Computed values

Compound & Space group & Method & Result \\
\hline
NbF4 & I4/mmm & r2SCAN+rVV10 & maximum local magnetic moment 0.41 μB; magnetisation μ_0M 0.00 T; energy change from FM to the most stable non-FM ordering -96 meV per magnetic atom \\
Br4NbSe4Si & #2 & r2SCAN+rVV10 & net spin moment 0.0 μB/atom \\